- S at the coincidence interface of Ir(111) with Ti(0001), most stable site, one solute atom per 1.02 nm², matched at 16:13 surface cells, rotated by 13.9°, Ti strained by 2.7% and 2.7%: r²SCAN (remark: an idealized interface, with no sites tried inside the Ti; the interface's composition is only metastable; a lower structure may exist; a lower, rearranged form isn't counted) closest S-Ir separation at the solute atom 2.28 angstrom, closest S-Ti separation at the solute atom 2.28 angstrom, Voronoi volume V_V of solute S 12.7 Å^3